Simulation summary

N on O's site in bixbyite In2O3 (Ia-3) (charge 0, spin 1/2, about C1 symmetry, nucleus: In with 5 O at 2.17 to 2.21 Å and 1 N at 2.19 Å, 2.19 Å from the atom with the most spin) was studied in DD-PBE0 on HSE06 geometries (remark: the isotropic part lacks core polarization), where its Fermi contact hyperfine parameter a of ¹¹⁵In equals -162 MHz and its axial component of the ¹¹⁵In hyperfine tensor, (A∥ − a_iso)/2 equals -2.37 MHz.
the gas-phase reaction Al(C2H5)Br2 → AlHBr2 + C2H4 was studied in transition-state theory on r²SCAN-D4//PBE0-D3(BJ) with Lindemann falloff (remark: the same calculation in ωB97M-V missed its lab check on main-group rates; the saddle lies below the separated products), where its log10(k_uni/s⁻¹) at 300 °C, 100 Pa N2 buffer gas equals -0.2.